Simulation summary

When GeBiSbTe4 (P21/m) is calculated with rev-vdW-DF2, the avg. interlayer spacing is 13.77 Å.